{"compound": "one adsorbed N atom on an Cu(100) substrate", "method": "r2SCAN+rVV10", "remark": "not checked against measurements", "adsorption energy relative to the free atom (negative = bound) [eV]": -4.619}
{"compound": "single Ru adatom on Mo(110) with Pt in a quarter of its top layer", "method": "PBEsol", "remark": "the same calculation in r2SCAN+rVV10 missed its lab check on metal adatoms; the added element's arrangement is assumed", "adsorption energy relative to the free atom (negative = bound) [eV]": -7.102}